First-principles data

crystal & symmetry & system & theory & remark & result \\
\hline
cubic rocksalt (B1) ZnO with 8.33% strontium substitution on the cation sublattice & - & stress-free, one quasi-random Zn44Sr4O48 cell & r2SCAN+rVV10 & - & ECN(Zn) 5.4; average bond length l$_{av}$ of Zn 2.114 Å; ECN(Sr) 6.0; average bond length l$_{av}$ of Sr 2.416 Å; ECN(O) 5.3; average bond length l$_{av}$ of O 2.122 Å \\
a-In–Ga–Zn–O with cation ratio In:Ga:Zn = 2:1:3 & - & O atom (bonded to 1 In, 1 Ga and 2 Zn; 2.80 Å from the defect) at interstitial H (charge -1; as H on metal; nearest metals Zn at 1.6 Å, Zn at 1.9 Å, Zn at 2.8 Å, Zn at 3.0 Å and In at 3.1 Å) & LAK on r2SCAN geometries & such values missed their lab check; a learned potential made the glass; the structure isn't a minimum in HSE06; usually not the lowest form at this charge; the sign means little, as η is near 1 & C_Q (e²qQ/h) of ¹⁷O 2.63 MHz \\
atomic O adsorbed on TiN(111), with a full layer of F in the places of the next N & - & coverage 1.08 per nm² & rev-vdW-DF2 & an idealized termination; a bond of the surface opens & minimum O-Ti distance between adsorbate O and surface Ti 1.94 Å \\
gas-phase dissociative electron attachment e⁻ + SiMe2(NHtBu) → SiMe2 + NHtBu⁻ & - & - & r2SCAN-D4//ωB97X-D3(BJ) & not checked against measurements & thermochemical threshold at 0 K 2.65 eV \\
the reaction CH3CH2OH* → CH3CHOH* + H* on Ni(111) & - & - & harmonic transition-state theory on RPBE//rev-vdW-DF2 & - & log10(k$_1$/s⁻¹), forward step, T = 200 °C 5.2; log10(k$_1$/s⁻¹), forward step, T = 300 °C 6.5; log10(k$_1$/s⁻¹), forward step, T = 400 °C 7.5; log10 of the reverse rate coefficient in s⁻¹ per surface site at 300 °C, for unit coverages of the reacting species 9.8; log10 of the reactive sticking coefficient at 300 °C -10.8 \\
O-covered Mo(110) (0.50 ML, threefold sites, 2×1) & - & Si atom (bonded to 2 H and 2 I) of intact adsorbed SiH2I2, coverage 0.89 per nm² & r2SCAN ΔSCF on r2SCAN+rVV10 geometries & not checked against measurements; at best metastable, as a reacted form is lower & binding-energy shift ΔE$_B$ of the Si 2p3/2 level from that of Si bound to 2 H and 2 I in gaseous SiH$_2$I$_2$ after addition of the adsorbate-free surface's work function φ -1.52 eV; Si 2p3/2 core-level shift excluding final-state screening (vs. Si coordinated to 2 H and 2 I in SiH$_2$I$_2$ gas, adsorbate-free substrate work function added) 1.00 eV; final-state (screening) part of the Si 2p3/2 shift (relative to Si bonded to 2 H and 2 I in gaseous SiH2I2, after adding the adsorbate-free surface's work function) -2.52 eV \\
B20-structured CoSi(001) / TiN(111) (Ti-terminated) coincidence interface containing interstitial O & - & most stable interstitial site, one solute atom per 1.15 nm², matched at 6:15 surface cells, rotated by 0°, TiN strained by 1.5% and -2.4% & r²SCAN & not checked against measurements; an idealized interface, with no sites tried inside the TiN; may not be fully relaxed; the host has moments that may be an artifact; the interface was relaxed in a higher electronic state & segregation energy, E$_{seg}$, with the solute at an interstitial site in bulk CoSi as reference (negative for attraction) -4.00 eV \\
single ruthenium adatom on W(110) whose surface layer is a quarter Ag & - & - & r2SCAN+rVV10 & this method missed its lab check on metal adatoms; the added element's arrangement is assumed & ΔE$_{ads}$ from the free atom (negative = exothermic) -6.746 eV \\
the gas-phase dissociative electron attachment e⁻ + Mo(EtCp)(CO)2(NO) → Mo(EtCp)(CO)2⁻ + NO & - & - & ωB97M-V//ωB97X-D3(BJ) & not checked against measurements & thermochemical threshold at 0 K 1.64 eV \\
NiAl & Pm-3m & Mn on Al's site & RPBE + defect scattering theory & not checked against measurements & specific residual resistivity (dilute limit) 3.05 μΩ cm per at.% \\
wurtzite Al0.75Sc0.25N with Si on 6.25% of the cation sites and compensating vacancies on 2.08% of the cation sites & - & (0001) film at +2% biaxial strain, one quasi-random Al32Sc12Si3N48 cell, single domain & r2SCAN+rVV10 & not checked against measurements & elastic stiffness C$_{11}$ 301 GPa; elastic stiffness C$_{12}$ 126 GPa; elastic stiffness C$_{13}$ 116 GPa; elastic stiffness C$_{33}$ 193 GPa; elastic stiffness C$_{44}$ 113 GPa \\
gas-phase reaction AsH2Br → AsH2 + Br & - & - & PBE0-D3(BJ) & - & R(As-Br_LG) in the reactant, LG = leaving group 2.345 Å; total Wiberg-Mayer bond order to the leaving ligand 0.95; inverse compliance constant of the breaking bond 198 N/m; sum of Bader atomic charges over the leaving ligand in the reactant -0.40 e; electronic bond dissociation energy without fragment relaxation 279 kJ mol⁻¹ \\